First-principles data

crystal & system & method & remark & excess energy per surface area (mean of both faces, relative to the equally strained crystal) [J/m²] & energy relative to the bulk monoclinic (P21/c) phase without strain [meV per cation] \\
\hline
slab model of the orthorhombic Pca21 HfO$_2$ (001) surface (free-standing, 6 cation layers) & clean slab at -1.5% equibiaxial strain, polar axis along [001], surfaces named for the initial (as-cut) polarization direction & one-shot HSE06 on r²SCAN+rVV10 orbitals and geometries & not checked against measurements; the film left that phase as it relaxed, and what it became depends on the search & 1.345 & 453.7 \\